Calculated properties

formula, symmetry, system, theory, theoretical band gap [eV], observed
Sr3Ga2P4, C2/c, -, SCAN+rVV10, 1.36, -
Ba3CaTe4, "Cmmm, orthorhombic", -, PBEsol, 1.37, -
TaRu2Fe, Fm-3m, -, PBEsol+SOC, 0.00, -
Cs4RhO4, "C2/m, monoclinic", -, mBEEF, 1.09, -
MoPt3Cu2, P4/mmm, "(101) surface, 8.0 Å film", HSE06, 0.00, -
Pd2Au2Cu (110) surface, "C2/m, monoclinic", 14.1 Å thick layer, r²SCAN, 0.00, -
TaNb2VN4, "P3m1, trigonal", -, r²SCAN, 0.00, -
Ti5Ru6As, -, "thin film exposing the (001) face, thickness ≈ 13 Å, indices referred to the ordered cell", PBEsol, 0.00, -
Sr2N2Cl (010) surface, "C2/c, monoclinic", 8.1 Å thick layer, r²SCAN+SOC, 0.46, -
LaPd4Sn6, -, "thin film exposing the (001) face, thickness ≈ 10 Å, indices referred to the ordered cell, Pb substituted for the outermost Sn", PBEsol+DMFT, 0.00, -
YbPb3 (111) surface, "Pm-3m, cubic", 11.1 Å thick layer, HSE06, 0.00, "bulk YbPb3 (L1_2, Pm-3m): band gap = 0 eV (a metal, no gap)"
Co3PdNi2 (11-20) surface, "P3m1, trigonal", 7.6 Å thick layer, r²SCAN, 0.00, -
Ge3Te4, -, "thin film exposing the (001) face, t ≈ 12 Å, outermost Te atoms replaced with Se", HSE06, 0.00, -
TaHf2S4TeSe, Cm, -, LDA, 0.00, -
Au2Ag12In5, -, "thin film exposing the (100) face, thickness ≈ 13 Å, indices referred to the ordered cell", PBEsol, 0.00, -
CuSO4 (101) surface, "P-42c, tetragonal", 11.8 Å thick layer, PBEsol, 0.00, -
Ta2Mo2C3 (001) surface, "C2/m, monoclinic", 10.4 Å thick layer, HSE06, 0.00, -
Cs2RbAg3As2, "R-3m, rhombohedral", -, DSH, 2.29, -
chalcopyrite AgAlS2, "I-42d, tetragonal", -, M06-HF, 8.20, band gap = 3.13 eV (chalcopyrite)
Ti3Ir2CuGaAl2 (010) surface, "Amm2, orthorhombic", 6.2 Å thick layer, vdW-DF-C09, 0.00, -
Hf3Ti2S5Se5, "Cm, monoclinic", -, HSE12, 0.95, -
Y3CoAl3Sn2 (10-10) surface, "P-62m, hexagonal", 6.2 Å thick layer, HSE06, 0.00, -
BaPtO3, "P63mc, hexagonal", -, GW (G0W0@HSE06), 4.39, -
AgSn4, "Ccce, orthorhombic", -, HSE06, 0.00, -
YbHg2 (11-20) surface, "P6/mmm, hexagonal", 9.7 Å thick layer, HSE03, 0.00, -
Hf3Ti2TaN6 (010) surface, "C2/m, monoclinic", 14.0 Å thick layer, HSE06, 0.00, -
SrGaTaO5 (110) surface, "C2/c, monoclinic", 10.4 Å thick layer, SCAN+rVV10, 4.09, -
VMoFe2, P4/mmm, "(110) surface, 7.7 Å film", SCAN+rVV10, 0.00, -
HfSeTe (100) surface, "F-43m, cubic", 9.7 Å thick layer, HSE06, 0.43, -
CaLa2Zn (010) surface, "Immm, orthorhombic", 10.8 Å thick layer, vdW-DF-cx, 0.00, -
TiMoSi4 (110) surface, "C2/m, monoclinic", 10.1 Å thick layer, HSE06, 0.00, -
Y2PtGa2, -, "thin film exposing the (010) face, thickness ≈ 8 Å, indices referred to the ordered cell, Ge substituted for the outermost Ga", HISS, 0.00, -